## gas-phase dissociative ionization e⁻ + GaMe3(SMe2) → GaMe2(SMe2) + CH3⁺ + 2 e⁻
PBE0-D3(BJ)//ωB97X-D3(BJ) results
remark: not checked against measurements
thermodynamic threshold energy at 0 K: 13.15 eV

## gas-phase dissociative electron attachment e⁻ + SnCl4(OMe2) → SnCl3(OMe2)⁻ (as loosely held pieces) + Cl
ωB97M-V//ωB97X-D3(BJ) results
remark: not checked against measurements
thermodynamic threshold energy at 0 K: -0.41 eV

## dissociative (e,2e) ionization of gas-phase GaH(AsH3) to AsH3⁺ and neutral GaH
CCSD(T)//ωB97X-D3(BJ) results
remark: not checked against measurements
thermodynamic threshold energy at 0 K: 9.83 eV

## gas-phase dissociative electron attachment e⁻ + PCl2(NEtMe) → PCl(NEtMe) + Cl⁻
PBE0-D3(BJ)//ωB97X-D3(BJ) results
remark: not checked against measurements
thermodynamic threshold energy at 0 K: -0.04 eV

## gas-phase dissociative electron attachment e⁻ + SnMe4 → SnMe3⁻ + CH3
CCSD(T)//ωB97X-D3(BJ) results
remark: not checked against measurements
thermodynamic threshold energy at 0 K: 1.39 eV

## dissociative attachment of a free electron to an isolated BiO molecule producing Bi and O⁻
ωB97M-V//ωB97X-D3(BJ) results
remark: not checked against measurements
thermodynamic threshold energy at 0 K: 2.05 eV

## COF2⁻ formation by electron attachment to gas-phase CF3O with loss of a neutral fluorine atom, parent molecule: trifluoromethoxy radical
B2GP-PLYP-D3(BJ)//ωB97X-D3(BJ) results
remark: not checked against measurements
thermodynamic threshold energy at 0 K: 0.90 eV

## ion-pair production in the gas phase (e + HfCl2(OH)2 → HfCl2(OH)⁺ + OH⁻ + e)
B2GP-PLYP-D3(BJ)//ωB97X-D3(BJ) results
remark: not checked against measurements
thermodynamic threshold energy at 0 K: 11.36 eV

## CrO2(NH2)⁻ formation by electron attachment to gas-phase CrO2Cl(NH2) with loss of a neutral chlorine atom
ωB97M-V//ωB97X-D3(BJ) results
remark: not checked against measurements; unsure, as CCSD(T) disagrees; the double hybrid and the other functionals disagree
thermodynamic threshold energy at 0 K: 0.52 eV

## gas-phase dissociative ionization e⁻ + InMe2(NEt2) → InMe2 + NEt2⁺ (rearranged) + 2 e⁻
PBE0-D3(BJ)//ωB97X-D3(BJ) results
remark: not checked against measurements
thermodynamic threshold energy at 0 K: 7.66 eV

## the gas-phase dissociative electron attachment e⁻ + AsH2(OEt) → AsH(OEt) + H⁻
CCSD(T)//ωB97X-D3(BJ) results
remark: not checked against measurements
thermodynamic threshold energy at 0 K: 2.27 eV

## gas-phase dissociative ionization e⁻ + AgCl(CNMe) → AgCl⁺ + CNMe + 2 e⁻, CNMe: methyl isocyanide
ωB97M-V//ωB97X-D3(BJ) results
remark: not checked against measurements
thermodynamic threshold energy at 0 K: 11.38 eV

## appearance of Cl⁺ from gaseous BeCl2 under electron impact (co-products: BeCl + 2 e⁻)
PBE0-D3(BJ)//ωB97X-D3(BJ) results
remark: not checked against measurements
thermodynamic threshold energy at 0 K: 18.40 eV

## the gas-phase ion-pair formation e⁻ + GaH2(SiMe3) → GaH(SiMe3)⁺ + H⁻ + e⁻
B2GP-PLYP-D3(BJ)//ωB97X-D3(BJ) results
remark: not checked against measurements
thermodynamic threshold energy at 0 K: 8.52 eV

## gas-phase dissociative electron attachment e⁻ + Se(NHMe)2 → Se(NHMe) + NHMe⁻
PBE0-D3(BJ)//ωB97X-D3(BJ) results
remark: not checked against measurements
thermodynamic threshold energy at 0 K: 1.74 eV

## dissociative (e,2e) ionization of gas-phase TaO2(OH) to OH⁺ and neutral TaO2
PBE0-D3(BJ)//ωB97X-D3(BJ) results
remark: not checked against measurements
thermodynamic threshold energy at 0 K: 17.76 eV